Calculated properties

crystal; system; functional; remark; result
R-type MoS2 homobilayer with AbA BcB stacking; stacking listed bottom to top, anions in uppercase, symmetric dual-gate doping, electronic temperature 300 K, fixed atomic positions, step = top minus bottom vacuum potential, both extrapolated to the midplane between the outermost atoms; r2SCAN+rVV10; this method missed its lab check; "potential step ΔV at 3×10¹³ cm⁻² hole doping -37.6 mV; potential step ΔV at 1×10¹³ cm⁻² hole doping -47.9 mV; potential step ΔV at 0.3×10¹³ cm⁻² hole doping -52.3 mV; ΔV (undoped) -54.4 mV; potential step at an electron density of 0.3×10¹³ cm⁻² -38.9 mV; potential step at an electron density of 1×10¹³ cm⁻² -25.6 mV"
4-layer stack of BN in Ab Bc Ab Bc stacking; stacking listed bottom to top, anions in uppercase, symmetric dual-gate doping, electronic temperature 300 K, fixed atomic positions, step = top minus bottom vacuum potential, both extrapolated to the midplane between the outermost atoms; DFT (LDA); the same calculation in r2SCAN+rVV10 missed its lab check; "potential step ΔV at 3×10¹³ cm⁻² hole doping 22.8 mV; potential step ΔV at 1×10¹³ cm⁻² hole doping 64.6 mV; potential step ΔV at 0.3×10¹³ cm⁻² hole doping 112.4 mV; ΔV (undoped) 151.6 mV"
van der Waals bilayer of WSSe in AbA BcB registry with the Se sides of its two Se-W-S layers facing each other; stacking listed bottom to top, anions in uppercase, symmetric dual-gate doping, electronic temperature 300 K, fixed atomic positions, step = top minus bottom vacuum potential, both extrapolated to the midplane between the outermost atoms; rev-vdW-DF2 with spin-orbit coupling; the same calculation in r2SCAN+rVV10 missed its lab check; "potential step ΔV at 3×10¹³ cm⁻² hole doping -7.3 mV; potential step ΔV at 1×10¹³ cm⁻² hole doping -16.0 mV; potential step ΔV at 0.3×10¹³ cm⁻² hole doping -26.9 mV; ΔV (undoped) -38.9 mV; potential step at an electron density of 0.3×10¹³ cm⁻² -35.0 mV; potential step at an electron density of 1×10¹³ cm⁻² -27.0 mV"
a 3-layer stack of WS2 in AbA BcB AbA stacking; sites lettered from the bottom, anions in capitals, doped by two symmetric gates, carriers at 300 K, atoms held fixed, steps are vacuum above minus below, each extrapolated to the plane midway between the outermost atoms; rev-vdW-DF2 with spin-orbit coupling; the same calculation in r2SCAN+rVV10 missed its lab check; "potential step ΔV at 3×10¹³ cm⁻² hole doping 0.0 mV; potential step ΔV at 1×10¹³ cm⁻² hole doping 0.0 mV; potential step ΔV at 0.3×10¹³ cm⁻² hole doping 0.0 mV; ΔV (undoped) 0.0 mV; potential step at an electron density of 0.3×10¹³ cm⁻² 0.0 mV; potential step at an electron density of 1×10¹³ cm⁻² 0.0 mV"